At the DD-PBE0 on HSE06 geometries level, a nearest-neighbor As(N)–Zn(Ga) pair in hexagonal GaN (charge 0, spin 1/2, about Cs symmetry, nucleus: Ga with 3 N at 1.92 to 1.94 Å and 1 As at 2.28 Å, 2.28 Å from the atom with the most spin, mean of 2 alike) shows a quadrupole coupling eQVzz/h of ⁶⁹Ga of 11.9 MHz and a net spin on the atom (in its Voronoi cell) of 0.014 electrons.

According to r2SCAN meta-GGA, t-ZrO2:Sr (P42/nmc) with 6.25% Sr on the cation sublattice and 3.12% charge-compensating V_O on the O sublattice (εxx = εyy = -2% referred to the polar phase's (111) plane, this phase's own lowest-energy orientation, one SQS realization, Zr30Sr2O62) (remark: not checked against measurements; the tetragonal cell has distorted in this method) has a shortest edge of the pseudocubic cell of 5.147 Å, a middle edge of the pseudocubic cell of 5.177 Å and a longest edge of the pseudocubic cell of 5.271 Å.

According to DD-PBE0, amorphous indium gallium zinc oxide (In:Ga:Zn = 5:1:6 in atomic ratio) with interstitial oxygen (avg. over sites) (remark: a learned potential made the glass; not checked against measurements; it may sooner change its charge at most sites; a lower hop is often missed) has a lowest single-hop barrier (charge 0, the O-O bond passes to another pair of O) of 1.50 eV.

At the RPBE//rev-vdW-DF2 level, Cl abstraction from adsorbed SiClN(C(CH3)(NCH3))(CH3), giving SiN(C(CH3)(NCH3))(CH3)* and Cl*, on Sc/Si-terminated ScSi(010) (axes c < a < b) (remark: not checked against measurements) shows a reaction energy (each species adsorbed separately) of -1.37 eV.

At the RPBE on r²SCAN geometries level, substitutional Hf on the Ta site in amorphous TaB2 (unweighted average over sites) (remark: not checked against measurements; a learned potential made the glass) shows a substitution energy (against bulk Hf and bulk Ta) of -0.45 eV.

According to PBE0-D3(BJ)//ωB97X-D3(BJ), dissociative electron attachment to gas-phase NbF5(THF) yielding NbF5⁻ and tetrahydrofuran (thf: tetrahydrofuran) (remark: not checked against measurements) has a thermochemical threshold energy at 0 K of -0.73 eV.

At the r2SCAN meta-GGA level, Ag(Si) in TiSi2 (titanium silicide) (space group Cmcm) (most stable of the symmetry-inequivalent sites) (remark: not checked against measurements) shows a solution energy (against bulk Ag and bulk Si) of 0.85 eV.

According to LAK on r²SCAN geometries, GaN (space group P6_3mc) doped with 6.1×10²⁰ cm⁻³ of Hf replacing 1.39% of the Ga atoms (neutral dopants in a periodic supercell, undoped r2SCAN lattice parameters, without SOC) (remark: not checked against measurements) has a Fermi level above the conduction band edge (undoped host with as many electrons in rigid bands) of 0.929 eV and a density of states at the Fermi level (undoped host with as many electrons in rigid bands) of 1.3e+21 per eV per cm³.

At the PBEsol on HSE06 geometries level, Fe on Ga's site next to Zn on Ga's site in beta-Ga2O3 (space group C2/m) (charge +2, spin 3, on the Ga site with 4 O at a mean 1.84 Å and the Ga site with 6 O at a mean 2.00 Å, about C1 symmetry, nucleus: O with 2 Ga at 1.82 to 1.96 Å and 1 Fe at 1.98 Å, 1.98 Å from the atom with the most spin) (remark: the ground state is unsure; not a gapped ground state in this method) shows an isotropic ¹⁷O hyperfine coupling a of -13.9 MHz, an axial ¹⁷O hyperfine coupling b (A∥ = a + 2b) of -1.90 MHz, a quadrupole coupling eQVzz/h of ¹⁷O of 4.23 MHz and a net spin on the atom (in its Voronoi cell) of 0.208 electrons.

At the PBEsol at r²SCAN's lattice level, Be(Al) in α-Al2O3 (charge state +2, C3 symmetry) (remark: the ground state's spin is unsure) shows a mean distance from Be to 3 O neighbours (for the defect's Be) of 1.587 Å.

According to r²SCAN+rVV10, the etch step F2(g) → F (on a further Si) + F (on the site's neighbour Ge and the site's own Si), with the surface's Ge-Si (the named bond) parted (the first reaction of F2 near the Si-Ge back bond of (*Ge)2(*GeF)SiF; Ge in place of three of the site's Si neighbours) on Si(100)-(2×1), with one F on each dimer atom (1.18 nm² cell) (remark: this method missed its lab check on barriers; another bond may react more easily; no saddle was found; the barrier from the intact adsorbed state is unknown) has an activation barrier (from the start of the path) of 0.00 eV.

At the TASK level, interstitial O near the interface of amorphous HfO2 on amorphous SiO2 (2.1 Å into the amorphous HfO2 from interface 2, bonded to 1 Hf + 1 Si at charge 0, bonded to 2 Hf + 1 Si at charge -2) (remark: one site in one model; the defect moves or rebonds away from this site; its depth differs with its charge; the same calculation in HSE06 missed its lab check) shows a transition level above valence band of amorphous HfO2 (0/-2) of 1.11 eV.

According to RPBE//rev-vdW-DF2, the decomposition of adsorbed cyclic CH(O)CHCHCHCH to adsorbed cyclopentadienyl and adsorbed atomic oxygen on the (111) surface of copper has an activation barrier from the adsorbed reactant of 0.35 eV.

At the LAK on r²SCAN geometries level, an O atom (bonded to 2 In, 1 Ga and 1 Zn; 2.82 Å from the defect) at interstitial H (charge +1; as a hydroxyl; nearest metals Zn at 2.3 Å, In at 2.6 Å, Ga at 2.8 Å, Zn at 2.9 Å and Ga at 2.9 Å) in amorphous In-Ga-Zn-O (In:Ga:Zn = 1:3:2) (remark: such values missed their lab check; a learned potential made the glass; includes a lasting rearrangement of the glass) shows a quadrupole coupling C_Q of ¹⁷O of 2.80 MHz.

At the HSE06 ΔSCF level, a Hf atom (bonded to 7 O at 2.05 to 2.32 Å; bonded to the added O; 3.2 Å into the amorphous HfO2 from the interface) at interstitial O (charge 0; 2.8 Å into the amorphous HfO2 from the interface) in a stack of amorphous In3GaZn2O8 capped with amorphous HfO2 (remark: atoms' shifts narrowly missed their lab check; one small model of the interface; includes a wider rearrangement of the stack; atoms move off their sites; the frozen core made Hf's shifts 21% too large in test molecules) shows a core-level Hf 4f binding-energy shift (relative to the mean line inside the amorphous HfO2 without the defect) of 0.43 eV.

According to PW6B95-D3(BJ)//ωB97X-D3(BJ), the gas-phase protolysis SiH(CH3)3 + CH3C(O)OH → SiH(CH3)2(OC(CH3)(O)) + CH4 (remark: the same calculation in ωB97M-V missed its lab check on activation energies) has an activation enthalpy at 298 K (from separated reactants, singlet path) of 152.5 kJ/mol.

At the r²SCAN+rVV10 level, one S atom on free-standing monolayer h-BN with a four-atom hole (one N and its three neighbours) whose 6 rim atoms are replaced by O (where it lands) shows a net spin moment of 2 μB.

According to HSE06 hybrid DFT, a nearest-neighbor In(Hf)–Nb(Hf) pair in baddeleyite-type HfO2 (charge +1, spin 1/2, about C1 symmetry, nucleus: O with 2 Hf at 2.03 to 2.09 Å and 1 In at 2.09 Å, 2.81 Å from the atom with the most spin) has a net p spin on the atom (in its PAW sphere) of 0.018 electrons.

According to r²SCAN+rVV10//rev-vdW-DF2, SiH3SiH2SiH2 adsorbed on the mixed cobalt/silicon-terminated (100) face of CoSi already covered with 3.4 CO species per square nanometer (1.17 nm² surface supercell) (remark: the same calculation in rev-vdW-DF2 missed its lab check on clean surfaces; an adsorbate has partly split; an adsorbed state may be short-lived; the slab's lower magnetic state isn't used) has a change in adsorption energy from the clean surface (positive if weaker) of 0.76 eV.

At the rev-vdW-DF2 level, the band of the Ge-O stretch of O bonded to Ge and Mo (one mode per cell) at the reacting site after the step MoO2Cl2 → MoO2Cl* + Cl* on clean p(2×2)-reconstructed Ge(100) surface with asymmetric dimers (1.3 nm² supercell) (remark: the product may have lower forms) shows a harmonic wavenumber of 448 cm-1.

At the HSE06 on r²SCAN geometries level, a Zn atom (bonded to 4 O; 2.40 Å from the defect) at interstitial H (charge -1; as a hydroxyl; nearest metals Zn at 2.4 Å, Zn at 2.4 Å, In at 2.6 Å, Zn at 2.7 Å and In at 2.9 Å) in indium zinc oxide (amorphous, 1 In per 5 Zn) (remark: such values missed their lab check; a learned potential made the glass; it may ionize in a larger cell; metals trap two of the electrons, and in HSE06 such forms are almost never as stable as charge +1; the sign means little, as η is near 1) shows a quadrupole coupling C_Q of ⁶⁷Zn of -12.2 MHz.

According to r²SCAN on HSE06 geometries, a nearest-neighbor Ta(Hf)–H(i) pair in HfZrO4 (hafnium zirconium oxide) (space group Pc) (polar orthorhombic phase, Hf and Zr in alternate (001) planes, charge -1, spin 1/2, about C1 symmetry, nucleus: O with 1 Hf at 2.09 Å, 1 H at 2.10 Å, 2 Zr at 2.10 to 2.43 Å and 1 Ta at 2.20 Å, 2.2 Å from the atom with the most spin) (remark: in a test radical the isotropic part was over 25% off the all-electron value) has an isotropic ¹⁷O hyperfine coupling a of -3.89 MHz and an axial ¹⁷O hyperfine coupling b (A∥ = a + 2b) of -4.00 MHz.

According to RPBE, Ti interfacial diffusion along the coincidence boundary between Cu(111) and 3C-SiC(111) terminated by Si (periodic interface cell with 13:9 surface cells, 13.9° between the lattices, SiC strain -1.4% × -1.4%) (remark: the same calculation in r2SCAN missed its lab check; an idealized interface) has an energy of the substitutional Ti above the most stable state of Ti there of 0.00 eV and an energy of the pair of substitutional Ti and a vacancy on Cu sites above the most stable state of Ti there of 0.82 eV.

According to HSE06-D3(BJ)//r²SCAN+rVV10 with a ωB97M-V cluster correction, the etch step (*O)2SiF2 + CF2(g) → (*O)SiF2-CF2-*O (CF2 inserting into the Si-O back bond; once the site has reacted with 1 HF) on a-SiO2 surface at a coverage of 4.1 F nm⁻² (initial bond lengths of one Si at the site: Si–F 1.56, 1.57 Å and Si–O 1.60, 1.60 Å, 1.60 Å bond cleaved, 1.45 nm² cell) (remark: not checked against measurements; one patch of a glass that a learned potential made; one site of one small amorphous model; the surface is metastable, as it has a lower form) has an adsorption energy before reaction (negative if bound) of -0.23 eV and a reaction energy (from the separated reactants to the product) of -0.61 eV.

At the B3LYP-D4/C-PCM level, the second intermediate in the aqueous cleavage of the Si-C bond of Si(OH)F2-CH2SiH3 (a cluster model of SiC or SiCO) by two HF (3 further explicit waters, etchant at 1 mol/L, its parts already together, associative path; at this point: adduct) shows a Si-C distance (bond to the leaving group) of 1.897 Å.

According to ωB97M-V//ωB97X-D3(BJ), gaseous Re(OOH)F5 has a ground-state spin multiplicity of 2.

According to r2SCAN meta-GGA, an O atom (bonded to 1 In, 1 Ga and 1 Zn; 2.85 Å from the defect) at an O vacancy (charge 0; the missing O was bonded to 1 In, 1 Ga and 2 Zn; nearest metals Ga at 1.5 Å, Zn at 1.7 Å, Zn at 2.1 Å, In at 2.4 Å and Zn at 3.4 Å) in amorphous In-Ga-Zn-O (In:Ga:Zn = 4:2:3) (remark: such values missed their lab check; a learned potential made the glass) has a quadrupole coupling C_Q of ¹⁷O of 5.80 MHz and a field-gradient asymmetry η of 0.54.

According to rev-vdW-DF2 on r²SCAN+rVV10 geometries, the reaction Si-C + H2S → Si-SH + H-C of one molecule with one Si-C bond in a-SiOC (9 at.% C, H-free, Si42C10O64 supercell) (one typical bond, r(Si–C) = 1.89 Å, CN(attacked Si) = 2 O + 2 C, CN(leaving C) = 4 Si, θ at C = 82°, 112°, 120° relative to the bond) (remark: not checked against measurements; the glass is a bond-switching model) has an energy of the molecule beside the bond before it reacts (relative to the free gas and the empty glass) of -0.41 eV.

At the r2SCAN meta-GGA level, α-Ga2O3 (R-3c) with a 6.25% Si fraction on the Ga sublattice (2.6×10²¹ cm⁻³) (periodically doped with neutral impurities, r2SCAN cell parameters from before doping) (remark: not checked against measurements) shows a change from spin-orbit coupling in the Fermi level's depth in the band (undoped host with as many electrons in rigid bands) of 0.000 eV.

At the RPBE//rev-vdW-DF2 level, silicon-assisted abstraction MoOF4* + Si* → MoOF3* + SiF* on Mo(110) precovered with 10.7 Si per nm² (1.12 nm² surface supercell) (remark: an adsorbed state may be short-lived; a lower path, on which other bonds change too, may exist; the barrier may be too low, as DFT didn't follow the whole path; DFT didn't follow the whole path) shows an activation barrier from the separately adsorbed reactants of 0.54 eV.

At the PBEsol ΔSCF on r²SCAN+rVV10 geometries level, a surface Ti atom (bonded to H and 9 Ti, and to 2 O of the adsorbate; 0.1 Å below the adsorbate-free surface's top heavy atom) beside reacted HCOOH (split into CHO2 (on Ti) and H (on Ti)) on bare Ti(0001) (coverage 0.84 per nm²) (remark: its lab check passed, but had no case like this; other products may be lower) shows a core-level Ti 2p3/2 binding energy (from the Fermi level, calibrated to one measured line) of 453.91 eV and a core-level Ti 2p3/2 binding-energy shift (relative to the substrate's own line) of 0.18 eV.

According to PBEsol on r²SCAN geometries, Y on Al's site in TiAl3 (space group I4/mmm) (the lowest of the inequivalent sites) (remark: not checked against measurements) has a solution energy (against bulk Y and bulk Al) of 1.29 eV.